Simulation summary

When CuZnGe (copper zinc germanide) in F$\bar{4}$3m (wavelength: 633, thickness: 10) is calculated with PBEsol, from the optical spectrum, the free-carrier plasma energy is 8.16 eV.
When intermetallic Na$_{4}$PtAu in I422 (wavelength: 633, thickness: 10) is calculated with PBEsol, from the optical spectrum, the free-carrier plasma energy is 5.20 eV.
We ran r2SCAN, from the optical spectrum on intermetallic NiZn$_{3}$ in Fm$\bar{3}$m and found that its free-carrier plasma energy is 8.09 eV.
We ran r2SCAN+rVV10, from the optical spectrum on Sc2SnC in P63/mmc and found that its free-carrier plasma energy is 4.72 eV.